First-principles data

crystal	symmetry	expt.	method	remark	calculated band gap [eV]
Ba₂Mn₃CuAs₃Te	#129	-	DFT (r2SCAN)	-	0.50
BaMnSc2S5	Cmcm	-	DFT (r2SCAN)	-	1.76
P₂O₅	#62	P2O5 (amorphous): optical gap = 8.6 eV (UV absorption edge)	hybrid DFT (HSE06)	-	7.28
Ca₆HgO₈	#225	-	hybrid DFT (HSE06)	-	1.74
Mn₂IrO₆	#14	-	r2SCAN+U	-	0.22
CdAuS2	P-1	-	hybrid DFT (HSE06)	-	1.10
Sr₂CdO₃	#164	-	GW (G₀W₀@HSE06)	-	4.49
Cs2InBi	Ibca	-	hybrid DFT (HSE06)	-	0.55
SrZnNiO3	Pmmm	-	r2SCAN+U	-	2.06
B₂O₃	#9	B2O3 (amorphous): optical gap = 7.2 eV	hybrid DFT (HSE06)	-	10.46
Ta₅C₃	#61	-	DFT (r2SCAN)	-	0.00
ZnTiN2	R-3m	-	hybrid DFT (HSE06)	-	1.53
CaV₆Re₄O₂₄	#148	-	hybrid DFT (HSE06)	-	1.92
Ta₃SiBi₂	#64	-	r2SCAN+rVV10	-	0.00
Ni₃HfO₅	#14	-	r2SCAN+U	-	3.51
B-type Sm₂O₃	-	Sm2O3 (B-form, C2/m): optical gap = 5.04 eV (film, 298 K, UV absorption edge)	DFT (r2SCAN)	4f levels left out	4.28